Task: estimate the GGA-PBEsol result for Cd1 Na2 S2 [P3m1, No. 156].
Answer: lowest optical phonon frequency at Γ (imaginary shown as negative) 86.03 cm^-1

Q: What does PET-MAD-S 1.6 (machine-learned potential) give for N6 Nb4 Ta1 Zr1 [P-6m2, No. 187]?
A: The lowest optical phonon frequency at Γ (imaginary shown as negative) is 74.84 cm^-1.

Q: What does GGA-PBEsol give for Ag2 Al1 Ba1 Mg1 [I-4m2, No. 119]?
A: The lowest optical phonon frequency at Γ (imaginary shown as negative) is 79.18 cm^-1, the ρ_ph(300 K) in the ab plane is 15.76 uOhm cm, the c-axis electron-phonon resistivity at 300 K is 36.58 uOhm cm, the electron-phonon coupling strength λ is 0.375 and the electron mean free path λ (300 K) is 7.879 nm.

Q: What does r2SCAN meta-GGA give for Ga1 In1 N5 Sc1 Y2 [Cm, No. 8]?
A: The lowest optical phonon frequency at Γ (imaginary shown as negative) is 78.89 cm^-1, the average ε_∞ is 6.237 and the mean long-wavelength refractive index is 2.498.

Task: estimate the GGA-PBEsol result for Al2 Li2 S1 Se3 [C2, No. 5].
Answer: lowest optical phonon frequency at Γ (imaginary shown as negative) 78.57 cm^-1, average ε_∞ 4.949 and mean long-wavelength refractive index 2.225

Q: What does GGA-PBEsol give for Al2 In1 N1 P2 [I-4m2, No. 119]?
A: The lowest optical phonon frequency at Γ (imaginary shown as negative) is 79.03 cm^-1.

Task: estimate the CHGNet 0.3.0 (machine-learned potential) result for A15 V3Sn.
Answer: lowest optical phonon frequency at Γ (imaginary shown as negative) 87.04 cm^-1

Q: What does HSE06 hybrid DFT give for Se1 Zn1 [R3m, No. 160] (-2% isotropic strain within the (0001) plane)?
A: The lowest optical phonon frequency at Γ (imaginary shown as negative) is 43.66 cm^-1.

Q: What does GGA-PBEsol give for Al1 Ga1 N1 P1 [P3m1, No. 156]?
A: The lowest optical phonon frequency at Γ (imaginary shown as negative) is 65.85 cm^-1.

Q: What does rigid-ion Morse (force field) give for antiferrodistortive SrTiO3 ([110]–[001] shear strain: +1.2%) (remark: doubtful)?
A: The lowest optical phonon frequency at Γ (imaginary shown as negative) is 114.7 cm^-1.

Q: What does GGA-PBEsol give for LiNbO3-type ZnSnO3 (uniaxially strained by +4.5% along [1-100])?
A: The lowest optical phonon frequency at Γ (imaginary shown as negative) is 104.4 cm^-1.

Task: estimate the GGA-PBEsol result for Cd1 Hg1 Te4 Zn2 [R3m, No. 160].
Answer: lowest optical phonon frequency at Γ (imaginary shown as negative) 21.31 cm^-1

Q: What does PET-OMAD-S (machine-learned potential) give for InGa2Al3P6 [Pmm2]?
A: The lowest optical phonon frequency at Γ (imaginary shown as negative) is 61.52 cm^-1, the isotropic average of the lattice thermal conductivity tensor at 300 K is 22.20 W m⁻¹ K⁻¹ and the directionally averaged lattice thermal conductivity at 300 K without isotope scattering is 22.51 W m⁻¹ K⁻¹.

Task: estimate the r2SCAN meta-GGA result for In4Ga3Sb3As4 [R3m].
Answer: lowest optical phonon frequency at Γ (imaginary shown as negative) 24.36 cm^-1

Task: estimate the DFT-LDA result for ScAgZn2 [Fm-3m].
Answer: lowest optical phonon frequency at Γ (imaginary shown as negative) 140.5 cm^-1

Task: estimate the r2SCAN meta-GGA result for Cu4 P1 [I4/m, No. 87].
Answer: lowest optical phonon frequency at Γ (imaginary shown as negative) 22.13 cm^-1

Q: What does GGA-PBEsol give for Ag1 In4 La1 S8 [R3m, No. 160]?
A: The lowest optical phonon frequency at Γ (imaginary shown as negative) is 23.31 cm^-1.

Q: What does MACE-MPA-0 (machine-learned potential) give for Al1 La1 Zn3 [I4mm, No. 107]?
A: The lowest optical phonon frequency at Γ (imaginary shown as negative) is 48.32 cm^-1.

Q: What does GGA-PBEsol give for AgInCl3Br [P1]?
A: The lowest optical phonon frequency at Γ (imaginary shown as negative) is 24.69 cm^-1, the average ε_∞ is 3.241 and the mean long-wavelength refractive index is 1.800.

Q: What does PET-MAD-S 1.6 (machine-learned potential) give for Li1 Mg1 Te2 [Amm2, No. 38]?
A: The lowest optical phonon frequency at Γ (imaginary shown as negative) is 51.76 cm^-1.

Q: What does GGA-PBEsol give for As1 Ba1 Hg1 Rb1 [F-43m, No. 216]?
A: The lowest optical phonon frequency at Γ (imaginary shown as negative) is 50.81 cm^-1 and the optical anisotropy Δn (n_e − n_o) is 0.000.

Task: estimate the MACE-MPA-0 (machine-learned potential) result for Au1 Pt1 Ru1 V1 [Pmmm, No. 47].
Answer: lowest optical phonon frequency at Γ (imaginary shown as negative) 57.51 cm^-1

Q: What does SevenNet-l3i5 (machine-learned potential) give for Ni5 Sn1 [Cmmm, No. 65]?
A: The lowest optical phonon frequency at Γ (imaginary shown as negative) is 107.9 cm^-1.

Task: estimate the r2SCAN meta-GGA result for Al3 In1 Se4 [Pm-3m, No. 221] (uniaxially strained by +1.6% along [110]).
Answer: lowest optical phonon frequency at Γ (imaginary shown as negative) -41.12 cm^-1